Relaxed structures from a DFT study of Cl substituting for Al at the coincidence interface of RuAl(110) with O-terminated α-quartz SiO2(0001)

They can include metastable forms and reference structures, such as a clean host or a free molecule. Learned potentials proposed many of the starting structures, and made any amorphous part.

A slab (Al65ClO72Ru66Si30, net moment 1.8 μB), relaxed in r2SCAN with the first 38 atoms held:
234
Lattice="0 8.4365 0 -14.9137 0 0 0 0 36.77" pbc="T T F"
Si -7.204 1.386 15.148
Si -12.244 1.448 15.185
Si -4.684 5.603 15.159
Si -9.737 5.685 15.162
Si -14.626 5.866 15.25
Si -2.287 1.564 15.309
O -5.94 1.934 15.997
O -3.353 5.96 16.013
O -13.342 0.714 16.137
O -10.944 1.733 16.104
O -10.786 4.905 16.141
O -5.75 5.009 16.231
O -13.321 6.007 16.181
O -8.534 6.11 16.173
O -8.107 0.61 16.287
O -1.005 1.626 16.315
O -3.445 1.168 16.419
O -0.766 5.387 16.441
Al -2.356 5.418 17.439
Al -5.171 1.172 17.478
Al -14.395 1.254 17.497
Ru -10.044 3.383 17.598
Ru -6.549 3.363 17.613
Al -11.093 0.989 17.743
Al -8.234 5.227 17.739
Al -11.251 5.661 17.727
Ru -9.485 7.542 17.656
Ru -12.856 7.611 17.681
Ru -3.693 7.573 17.708
Al -8.305 1.555 17.815
Ru -0.801 3.388 17.809
Al -14.129 5.356 17.78
Ru -6.838 7.683 17.772
Al -2.236 1.227 17.909
Ru -3.743 3.349 17.896
Al -5.337 5.646 17.859
Ru -0.823 7.485 17.901
Ru -12.723 3.238 17.984
O -13.852 2.837 6.517
O -3.941 2.789 6.521
O -1.364 6.989 6.505
O -8.907 2.72 6.586
O -11.408 6.956 6.597
O -6.419 6.984 6.592
O -14.808 1.983 7.497
O -4.862 2.013 7.596
O -12.311 6.102 7.625
O -2.321 6.217 7.551
O -9.785 1.904 7.669
O -7.321 6.194 7.673
Si -13.894 3.189 8.094
Si -8.885 3.176 8.137
Si -3.904 3.239 8.073
Si -6.386 7.439 8.143
Si -1.371 7.437 8.057
Si -11.425 7.354 8.165
O -2.025 0.365 8.55
O -9.603 4.503 8.648
O -4.53 4.609 8.582
O -12.162 0.229 8.694
O -7.048 0.356 8.652
O -14.597 4.505 8.655
O -2.671 2.876 9.045
O -12.681 2.799 9.082
O -7.62 2.885 9.101
O -10.179 7.028 9.141
O -5.139 7.108 9.112
O -0.158 7.074 9.058
Si -2.125 1.498 9.686
Si -14.579 5.692 9.74
Si -4.608 5.717 9.746
Si -12.166 1.428 9.769
Si -7.103 1.506 9.776
Si -9.632 5.644 9.784
O -10.678 1.66 10.346
O -13.098 5.897 10.349
O -0.686 1.806 10.356
O -8.163 5.87 10.413
O -3.164 5.987 10.425
O -5.651 1.749 10.45
O -3.145 0.978 10.832
O -8.156 1.052 10.917
O -5.642 5.191 10.875
O -13.168 1.053 10.992
O -10.643 5.183 10.966
O -0.664 5.326 10.961
Si -4.582 1.187 11.531
Si -9.639 1.252 11.516
Si -7.1 5.387 11.538
Si -14.645 1.339 11.579
Si -12.116 5.461 11.561
Si -2.138 5.508 11.582
O -5.074 8.215 12.142
O -0.335 0.001 12.245
O -7.547 3.987 12.211
O -2.606 4.08 12.176
O -10.072 8.299 12.213
O -12.646 4.135 12.306
O -9.653 2.456 12.591
O -12.094 6.667 12.632
O -4.42 2.252 12.74
O -14.619 2.487 12.719
O -7.03 6.534 12.672
O -2.111 6.602 12.781
Si -8.616 3.459 13.312
Si -3.534 3.455 13.337
Si -6.039 7.633 13.307
Si -11.106 7.738 13.32
Si -13.642 3.555 13.438
Si -1.216 7.783 13.425
O -6.902 0.408 13.913
O -11.974 0.524 13.895
O -4.506 4.581 13.928
O -9.375 4.741 13.912
O -14.522 4.74 14.098
O -2.161 0.431 14.164
O -7.919 2.687 14.529
O -5.181 6.995 14.502
O -10.321 7.054 14.541
O -12.827 2.853 14.633
O -2.597 2.951 14.567
O -0.221 7.22 14.566
Ru -12.734 1.353 19.648
Ru -6.719 1.249 19.702
Ru -3.727 5.442 19.715
Ru -9.725 5.491 19.734
Ru -0.83 5.542 19.743
Ru -0.734 1.233 19.795
Ru -9.74 1.26 19.774
Ru -3.823 1.292 19.784
Al -8.243 3.376 19.761
Al -5.325 3.401 19.849
Ru -12.7 5.44 19.76
Ru -6.781 5.498 19.776
Al -11.22 7.583 19.754
Al -5.239 7.585 19.802
Al -14.321 3.422 19.933
Al -11.106 3.401 19.914
Al -2.23 3.352 19.897
Al -14.139 7.593 19.856
Al -8.259 7.599 19.856
Al -2.347 7.637 19.882
Al -8.212 1.25 21.87
Al -14.189 1.265 21.915
Al -11.236 1.278 21.885
Al -5.287 1.275 21.913
Al -2.285 1.257 21.896
Ru -12.715 3.381 21.931
Ru -9.693 3.365 21.939
Ru -6.773 3.383 21.901
Ru -3.777 3.37 21.926
Al -14.224 5.49 21.892
Al -11.199 5.477 21.893
Al -8.258 5.503 21.892
Al -5.246 5.476 21.871
Al -2.287 5.492 21.911
Ru -12.692 7.591 21.896
Ru -9.745 7.603 21.907
Ru -6.739 7.588 21.922
Ru -3.792 7.594 21.925
Ru -0.781 7.594 21.915
Ru -0.8 3.372 21.981
Ru -12.714 1.246 24.015
Ru -9.717 1.278 24.01
Ru -6.757 1.267 24.022
Ru -3.773 1.263 24.019
Ru -0.795 1.263 24.018
Al -11.231 3.375 24.02
Al -8.213 3.375 24.047
Al -5.278 3.369 24.025
Ru -12.721 5.5 24.004
Ru -9.718 5.47 24.022
Ru -6.75 5.483 23.999
Ru -3.775 5.486 24.008
Ru -0.793 5.484 24.02
Al -14.222 7.592 24.019
Al -11.206 7.591 24.019
Al -8.26 7.592 24.034
Al -5.263 7.597 24.041
Al -2.27 7.59 24.03
Al -14.179 3.373 24.06
Al -2.301 3.374 24.06
Al -11.217 1.264 26.025
Al -11.23 5.482 26.013
Al -8.22 1.235 26.098
Al -14.22 1.296 26.073
Al -5.262 1.266 26.13
Al -2.287 1.262 26.122
Ru -3.806 3.365 26.137
Al -14.217 5.452 26.077
Al -8.206 5.513 26.097
Al -5.265 5.482 26.074
Al -2.303 5.484 26.132
Ru -6.748 7.599 26.145
Ru -3.749 7.598 26.131
Ru -12.622 3.372 26.242
Ru -9.676 3.377 26.24
Ru -6.804 3.37 26.202
Ru -0.788 3.378 26.151
Ru -12.767 7.594 26.227
Ru -9.821 7.587 26.241
Ru -0.723 7.588 26.201
Ru -9.776 1.199 28.118
Ru -12.674 1.341 28.129
Ru -12.661 5.412 28.121
Ru -9.798 5.555 28.114
Ru -0.766 1.24 28.228
Al -14.301 3.376 28.234
Al -2.322 3.389 28.15
Ru -6.702 5.463 28.211
Ru -0.771 5.504 28.245
Al -8.128 7.573 28.24
Al -5.23 7.594 28.209
Al -2.294 7.574 28.19
Ru -6.749 1.266 28.31
Al -5.29 3.356 28.254
Ru -3.853 5.475 28.268
Ru -3.773 1.264 28.356
Ru -8.356 3.396 28.444
Ru -14.053 7.59 28.433
Ru -10.943 3.375 28.497
Ru -11.479 7.597 28.466
Al -2.196 1.307 30.114
Al -8.373 1.38 30.134
Al -8.328 5.39 30.101
Al -2.319 5.437 30.084
Al -14.099 5.562 30.139
Al -14.115 1.179 30.154
Al -5.286 1.226 30.25
Ru -12.741 3.373 30.2
Ru -9.676 7.585 30.205
Al -11.229 1.238 30.259
Al -11.229 5.509 30.263
Cl -5.355 1.24 32.375

A slab (Al66O72Ru66Si30, net moment 1.8 μB), relaxed in r2SCAN with the first 38 atoms held:
234
Lattice="0 8.4365 0 -14.9137 0 0 0 0 36.77" pbc="T T F"
Si -7.204 1.386 15.148
Si -12.244 1.448 15.185
Si -4.684 5.603 15.159
Si -9.737 5.685 15.162
Si -14.626 5.866 15.25
Si -2.287 1.564 15.309
O -5.94 1.934 15.997
O -3.353 5.96 16.013
O -13.342 0.714 16.137
O -10.944 1.733 16.104
O -10.786 4.905 16.141
O -5.75 5.009 16.231
O -13.321 6.007 16.181
O -8.534 6.11 16.173
O -8.107 0.61 16.287
O -1.005 1.626 16.315
O -3.445 1.168 16.419
O -0.766 5.387 16.441
Al -2.356 5.418 17.439
Al -5.171 1.172 17.478
Al -14.395 1.254 17.497
Ru -10.044 3.383 17.598
Ru -6.549 3.363 17.613
Al -11.093 0.989 17.743
Al -8.234 5.227 17.739
Al -11.251 5.661 17.727
Ru -9.485 7.542 17.656
Ru -12.856 7.611 17.681
Ru -3.693 7.573 17.708
Al -8.305 1.555 17.815
Ru -0.801 3.388 17.809
Al -14.129 5.356 17.78
Ru -6.838 7.683 17.772
Al -2.236 1.227 17.909
Ru -3.743 3.349 17.896
Al -5.337 5.646 17.859
Ru -0.823 7.485 17.901
Ru -12.723 3.238 17.984
O -13.851 2.837 6.516
O -3.94 2.79 6.52
O -1.363 6.989 6.504
O -8.907 2.72 6.585
O -11.406 6.955 6.597
O -6.419 6.983 6.591
O -14.807 1.982 7.496
O -4.861 2.013 7.595
O -12.31 6.101 7.624
O -2.321 6.217 7.551
O -9.784 1.904 7.668
O -7.321 6.193 7.673
Si -13.894 3.188 8.094
Si -8.885 3.175 8.137
Si -3.903 3.239 8.072
Si -6.386 7.439 8.142
Si -1.37 7.436 8.057
Si -11.424 7.353 8.165
O -2.023 0.365 8.55
O -9.603 4.501 8.649
O -4.53 4.608 8.583
O -12.162 0.228 8.694
O -7.046 0.356 8.651
O -14.597 4.504 8.655
O -2.67 2.876 9.044
O -12.68 2.798 9.081
O -7.62 2.884 9.1
O -10.178 7.027 9.141
O -5.138 7.107 9.112
O -0.157 7.073 9.057
Si -2.125 1.497 9.686
Si -14.578 5.691 9.739
Si -4.607 5.716 9.746
Si -12.165 1.428 9.768
Si -7.102 1.506 9.776
Si -9.631 5.643 9.784
O -10.678 1.659 10.345
O -13.097 5.895 10.348
O -5.651 1.749 10.45
O -0.685 1.807 10.356
O -8.162 5.869 10.413
O -3.163 5.987 10.424
O -3.145 0.978 10.831
O -8.155 1.051 10.916
O -5.641 5.191 10.875
O -13.167 1.052 10.991
O -10.642 5.183 10.966
O -0.663 5.326 10.961
Si -4.581 1.188 11.531
Si -9.638 1.252 11.515
Si -7.099 5.387 11.538
Si -14.644 1.339 11.578
Si -12.115 5.462 11.561
Si -2.137 5.508 11.582
O -5.073 8.215 12.142
O -0.334 0.001 12.245
O -7.545 3.987 12.212
O -2.605 4.081 12.176
O -10.07 8.3 12.214
O -12.645 4.136 12.307
O -9.652 2.458 12.589
O -12.093 6.669 12.63
O -4.419 2.253 12.74
O -14.618 2.488 12.718
O -7.03 6.535 12.671
O -2.111 6.603 12.78
Si -8.616 3.459 13.312
Si -3.534 3.455 13.337
Si -6.039 7.633 13.307
Si -11.106 7.739 13.32
Si -13.642 3.555 13.438
Si -1.216 7.783 13.425
O -6.902 0.408 13.913
O -11.974 0.524 13.894
O -4.505 4.581 13.928
O -9.375 4.741 13.912
O -14.522 4.74 14.098
O -2.161 0.431 14.164
O -7.92 2.687 14.529
O -5.181 6.995 14.502
O -10.322 7.053 14.541
O -12.828 2.853 14.634
O -2.597 2.951 14.567
O -0.221 7.22 14.566
Ru -12.733 1.353 19.648
Ru -6.719 1.249 19.701
Ru -3.725 5.443 19.715
Ru -9.725 5.491 19.736
Ru -0.831 5.542 19.743
Ru -0.733 1.233 19.795
Ru -9.741 1.26 19.775
Ru -3.823 1.292 19.784
Al -8.244 3.376 19.761
Al -5.325 3.401 19.85
Ru -12.699 5.44 19.759
Ru -6.782 5.498 19.777
Al -11.22 7.583 19.751
Al -5.239 7.584 19.802
Al -14.32 3.422 19.932
Al -11.106 3.402 19.913
Al -2.229 3.352 19.897
Al -14.138 7.593 19.855
Al -8.26 7.599 19.857
Al -2.347 7.637 19.881
Al -8.215 1.249 21.87
Al -14.184 1.266 21.914
Al -11.238 1.278 21.888
Al -5.289 1.276 21.912
Al -2.284 1.257 21.896
Ru -12.714 3.38 21.929
Ru -9.695 3.365 21.939
Ru -6.775 3.383 21.9
Ru -3.777 3.369 21.925
Al -14.218 5.49 21.892
Al -11.203 5.477 21.896
Al -8.259 5.503 21.897
Al -5.245 5.476 21.875
Al -2.292 5.492 21.916
Ru -12.691 7.592 21.893
Ru -9.748 7.602 21.907
Ru -6.74 7.588 21.921
Ru -3.792 7.595 21.925
Ru -0.779 7.593 21.912
Ru -0.798 3.373 21.979
Ru -12.715 1.245 24.022
Ru -9.723 1.28 24.013
Ru -6.761 1.267 24.018
Ru -3.771 1.263 24.014
Ru -0.788 1.263 24.013
Al -11.235 3.374 24.023
Al -8.218 3.377 24.041
Al -5.278 3.371 24.026
Ru -12.72 5.501 24.015
Ru -9.726 5.468 24.027
Ru -6.748 5.483 24.004
Ru -3.78 5.487 24.018
Ru -0.784 5.485 24.013
Al -14.215 7.592 24.012
Al -11.21 7.592 24.02
Al -8.264 7.59 24.026
Al -5.264 7.596 24.04
Al -2.267 7.59 24.025
Al -14.175 3.373 24.054
Al -2.3 3.375 24.053
Al -11.219 1.265 26.037
Al -11.23 5.483 26.036
Al -8.233 1.233 26.092
Al -14.224 1.296 26.088
Al -5.269 1.27 26.108
Al -2.27 1.26 26.107
Ru -3.798 3.374 26.138
Ru -0.782 3.375 26.144
Al -14.22 5.451 26.089
Al -8.222 5.516 26.089
Al -5.275 5.479 26.109
Al -2.27 5.489 26.106
Ru -6.759 7.594 26.139
Ru -3.745 7.593 26.13
Ru -12.625 3.372 26.246
Ru -9.682 3.376 26.247
Ru -6.819 3.374 26.197
Ru -12.768 7.594 26.238
Ru -9.825 7.591 26.238
Ru -0.714 7.592 26.191
Ru -9.779 1.194 28.141
Ru -12.673 1.337 28.14
Al -2.291 3.374 28.141
Ru -12.674 5.411 28.141
Ru -9.78 5.554 28.137
Al -5.248 7.594 28.136
Al -14.302 3.374 28.233
Al -5.289 3.374 28.185
Al -8.153 7.593 28.224
Al -2.25 7.592 28.175
Ru -0.78 1.246 28.266
Ru -6.759 1.281 28.27
Ru -3.769 1.264 28.288
Ru -6.756 5.469 28.276
Ru -3.769 5.484 28.278
Ru -0.782 5.501 28.269
Ru -14.059 7.592 28.444
Ru -10.958 3.377 28.49
Ru -8.386 3.374 28.452
Ru -11.484 7.59 28.47
Al -14.105 1.169 30.171
Al -5.275 1.202 30.152
Al -2.261 1.318 30.15
Al -8.354 1.375 30.173
Ru -12.756 3.372 30.212
Al -8.356 5.373 30.171
Al -2.271 5.425 30.15
Al -5.263 5.544 30.153
Al -14.107 5.574 30.17
Ru -9.683 7.591 30.211
Al -11.229 1.251 30.27
Al -11.229 5.495 30.271
